DFT results

DFT-PBE predicts that TiCo6Ge3Si3 (#156) (-2% isotropic strain within the (0001) plane) has a DOS within ~0.4 eV of E_F of 0.740 states/eV per atom, a spin polarisation in the vicinity of the Fermi level of -1.26 %, a maximum site-projected spin moment of 0.326 Bohr magnetons, an E_strained − E_unstrained of 11.05 meV per atom and an average in-plane normal stress (+ tensile, − compressive) of -7.608 GPa.